DFT results

We ran r2SCAN+rVV10 with HSE06 band edges on Fddd TiSi2(001) on I4/mmm SnF4(001) (remark: this method failed a lab check: a barrier's change between two metals on one substrate) and found that its barrier height Φ_Bn is 0.0831 eV and its barrier height Φ_Bp is 5.46 eV.

When rhombohedral BiMgZnInO6 (R3, rhombohedral) is calculated with r2SCAN, the total magnetic moment per atom is 0.0 μB per atom.

When the Fm-3m NaCl(100)/P4_2/mmc PtS(101) heterojunction is calculated with r2SCAN+rVV10 with HSE06 band edges, the valence band offset ΔE_v (positive if lower in PtS) is -3.34 eV and the conduction band offset ΔE_c (positive if lower in PtS) is 1.78 eV.

We ran r2SCAN+rVV10 on Pnma ThS2(001) with a P6_3/mmc BN(0001) overlayer and found that its ideal work of separation is 0.413 J/m², its shortest nearest-neighbour distance across the interface is 3.15 Å and its interfacial dipole is -0.792 eV.

When the Pnma Ca2GeO4(100)/Pnma Ca2SiO4(100) heterojunction is calculated with r2SCAN+rVV10 with HSE06 band edges, the valence band offset ΔE_v (positive if lower in Ca2SiO4) is -0.156 eV and the conduction band offset ΔE_c (positive if lower in Ca2SiO4) is -0.633 eV.

We ran r2SCAN+rVV10 on Pm-3m RbCaF3(100) on Imma Zn2SnO4(001) [spinel (100)] and found that its ideal work of separation is 1.35 J/m², its shortest nearest-neighbour distance across the interface is 2.16 Å and its interfacial dipole is -1.96 eV.

We ran HSE06+SOC on Si0.1875Ge0.75Sn0.0625/Si on Si(001) and found that its conduction band offset ΔE_c (positive if lower in Si0.1875Ge0.75Sn0.0625) is -0.258 eV, its valence band offset ΔE_v (positive if lower in Si) is 0.980 eV, its theoretical bandgap of Si0.1875Ge0.75Sn0.0625 is 0.401 eV and its theoretical bandgap of Si is 1.12 eV.

We ran r2SCAN+rVV10 with HSE06 band edges on the Imma Zn2SnO4(010) [spinel (110)]/Pm-3m BaSnO3(110) heterojunction and found that its valence band offset ΔE_v (positive if lower in BaSnO3) is 0.0310 eV and its conduction band offset ΔE_c (positive if lower in BaSnO3) is 0.262 eV.

When a Ni(111)/tetragonal zirconia-type ZrO2(001) stack is calculated with r2SCAN+rVV10 (remark: this method failed a lab check: a work of adhesion's change between two substrates), the ideal work of separation is 1.44 J/m², the W_adh (upper limit 2 × metal surface energy) is 1.44 J/m² and the wetting angle θ is 115 deg. In experiments on Ni on ZrO2, the work of adhesion is 0.9 J/m² (liquid metal).

We ran r2SCAN+rVV10 on Fm-3m KI(100) with a P6_3/mmc Mg(0001) overlayer (remark: this method failed a lab check: work of separation) and found that its ideal work of separation is 0.215 J/m².

When P4_2/mcm AgTaF6(102) with a P6_3/mmc BN(0001) overlayer is calculated with r2SCAN+rVV10, the ideal work of separation is 0.216 J/m², the shortest nearest-neighbour distance across the interface is 2.78 Å and the interfacial dipole is -0.122 eV.

When the P6_3/mmc BaAgSb(10-10)/F-43m GaN(110) heterojunction is calculated with r2SCAN+rVV10 with HSE06 band edges, the valence band offset ΔE_v (positive if lower in GaN) is 2.74 eV and the conduction band offset ΔE_c (positive if lower in GaN) is 0.0945 eV.

When C2/m Gd3BiO3(100) on F-43m GaP(100) is calculated with r2SCAN+rVV10, the ideal work of separation is 1.09 J/m², the shortest nearest-neighbour distance across the interface is 1.90 Å and the interfacial dipole is -0.986 eV.

When rhombohedral Zr2Al4C5 (R-3m, rhombohedral) is calculated with r2SCAN, the ρ_calc is 4.40 g/cm3, the E_compound − E_competing phases is 29 meV/atom, the cohesive energy of the solid is 6.31 eV per atom and the DOS at E_F is 0.17 per eV per atom.

When Fm-3m RbH(100) with a P-6m2 WN(10-10) overlayer is calculated with r2SCAN+rVV10, the shortest nearest-neighbour distance across the interface is 3.13 Å and the interfacial dipole is 1.50 eV.

When the PtW/a-SiO2 interface is calculated with r2SCAN with HSE06 band edges (remark: a learned potential made the glass; doubtful), the barrier height Φ_Bp is 4.54 eV.